Q: What does rev-vdW-DF2//r²SCAN+rVV10 give for the removal of one surface atom as SiBr(g) on H-passivated Si(110) (one H per top Si atom) in which 0.8 H/nm² have been swapped for Br (cell area 1.25 nm²) (remark: not checked against measurements; an upper bound)?
A: The ΔE_rem (minimum over sites found, any ligands supplied by the surface) is 5.23 eV.

Task: estimate the HSE06//r²SCAN+rVV10 result for the removal of one surface atom as TiF4(g) on initially bare rutile TiO2(110), after replacing 7.8 O per nm² by 2 F each (1.15 nm² cell) (remark: not checked against measurements; a rebuilt layer, which a real surface needn't reach; an upper bound; sensitive to the slab's thickness).
Answer: ΔE_rem (minimum over sites found, any ligands supplied by the surface) 2.81 eV

Task: estimate the r²SCAN+rVV10 result for the removal of one surface atom as InF3(g) on rearranged OH-terminated amorphous InGaZnO4 with 5.2 OH/nm² replaced by F (cell area 1.16 nm²) (remark: not checked against measurements; an upper bound; one patch of a glass that a learned potential made).
Answer: ΔE_rem (minimum over sites found, any ligands supplied by the surface) 5.35 eV

Q: What does r²SCAN+rVV10 give for the removal of one surface atom as GeI2(g) on H-passivated Ge(111) (one H per top Ge atom) in which 2.4 H/nm² have been swapped for I (cell area 1.25 nm²) (remark: not checked against measurements; an upper bound)?
A: The ΔE_rem (minimum over sites found, any ligands supplied by the surface) is 5.38 eV.

Q: What does RPBE//r²SCAN+rVV10 give for the removal of one surface atom as Al(g) on initially bare Al(110), after adsorbing 2.2 O per nm² (0.90 nm² cell) (remark: not checked against measurements; an upper bound)?
A: The ΔE_rem (minimum over sites found, any ligands supplied by the surface) is 3.35 eV.

Q: What does HSE06//r²SCAN+rVV10 give for the removal of one surface atom as H2O(g) on hydroxyl-terminated bixbyite In2O3(111) (3.4 bridging OH nm⁻²) with an additional 1.1 HF nm⁻² adsorbed (cell area 1.78 nm²) (remark: not checked against measurements; a rebuilt layer, which a real surface needn't reach; an upper bound)?
A: The ΔE_rem (minimum over sites found, any ligands supplied by the surface) is 1.15 eV.

Task: estimate the HSE06//r²SCAN+rVV10 result for the removal of one surface atom as H2O(g) on initially bare monoclinic HfO2 (-111) surface at a HF coverage of 6.9 nm⁻² (cell area 1.31 nm²) (remark: not checked against measurements; a rebuilt layer, which a real surface needn't reach; an upper bound).
Answer: ΔE_rem (minimum over sites found, any ligands supplied by the surface) 1.24 eV

Task: estimate the RPBE//r²SCAN+rVV10 result for the removal of one surface atom as TiCl4(g) on initially bare TiN(111), ending in Ti, after replacing 6.5 N per nm² by 3 Cl each (cell area 0.93 nm²) (remark: not checked against measurements; a rebuilt layer, which a real surface needn't reach; an upper bound; r2SCAN+rVV10's magnetism here may be an artefact; the slab may be too thin).
Answer: ΔE_rem (minimum over sites found, any ligands supplied by the surface) -0.03 eV

Q: What does HSE06//r²SCAN+rVV10 give for the removal of one surface atom as GeO(g) on Si0.5Ge0.5(100)-(2×1), with one Cl on each dimer atom, after adsorbing 1.6 O per nm² (1.23 nm² cell) (remark: not checked against measurements; a rebuilt layer, which a real surface needn't reach; an upper bound; one random arrangement of the alloy)?
A: The ΔE_rem (minimum over sites found, any ligands supplied by the surface) is 4.23 eV.

Q: What does RPBE//r²SCAN+rVV10 give for the removal of one surface atom as AlCl3(g) on rearranged OH-terminated amorphous Al2O3 with 5.4 OH/nm² replaced by Cl (cell area 1.11 nm²) (remark: not checked against measurements; a rebuilt layer, which a real surface needn't reach; an upper bound; one patch of a glass that a learned potential made)?
A: The ΔE_rem (minimum over sites found, any ligands supplied by the surface) is 3.36 eV.

Q: What does r²SCAN+rVV10 give for the removal of one surface atom as Cu(g) on Cl/Cu(110) with 5.6 Cl atoms nm⁻² adsorbed on the originally clean surface (cell area 0.72 nm²) (remark: not checked against measurements; an upper bound)?
A: The ΔE_rem (minimum over sites found, any ligands supplied by the surface) is 4.65 eV.

Q: What does rev-vdW-DF2//r²SCAN+rVV10 give for the removal of one surface atom as CH2(g) on diamond (100) surface, initially bare with (2×1) symmetric dimers, with 15.8 × 10¹⁴ H atoms/cm² adsorbed (cell area 1.01 nm²) (remark: not checked against measurements; an upper bound; r2SCAN+rVV10's magnetism here may be an artefact)?
A: The ΔE_rem (minimum over sites found, any ligands supplied by the surface) is 10.27 eV.

Task: estimate the rev-vdW-DF2//r²SCAN+rVV10 result for the removal of one surface atom as LaF3(g) on F-substituted hydroxylated hexagonal La2O3(0001) (rearranged OH termination, 7.5 OH replaced per nm²) (cell area 1.20 nm²) (remark: not checked against measurements; an upper bound).
Answer: ΔE_rem (minimum over sites found, any ligands supplied by the surface) 6.22 eV

Q: What does rev-vdW-DF2//r²SCAN+rVV10 give for the removal of one surface atom as Pt(g) on Br/Pt(111) with 1.2 Br atoms nm⁻² adsorbed on the originally clean surface (cell area 0.80 nm²) (remark: not checked against measurements; an upper bound; r2SCAN+rVV10's magnetism here may be an artefact)?
A: The ΔE_rem (minimum over sites found, any ligands supplied by the surface) is 6.65 eV.

Task: estimate the RPBE//r²SCAN+rVV10 result for the removal of one surface atom as RuO2Cl2(g) on Cl/O/Ru(0001) coadsorption system (4.0 Cl/nm² added to 1/4 ML of hcp-site O in a 2×2 pattern) (cell area 1.01 nm²) (remark: not checked against measurements; a rebuilt layer, which a real surface needn't reach; an upper bound).
Answer: ΔE_rem (minimum over sites found, any ligands supplied by the surface) 5.87 eV

Q: What does RPBE//r²SCAN+rVV10 give for the removal of one surface atom as GaF3(g) on GaN(0001) with 75% of the surface Ga atoms terminated by OH and 25% by H2O, after replacement of 5.7 OH/nm² with F (cell area 1.05 nm²) (remark: not checked against measurements; an upper bound; the polar slab has an unscreened field; the starting surface has a lower form)?
A: The ΔE_rem (minimum over sites found, any ligands supplied by the surface) is 5.03 eV.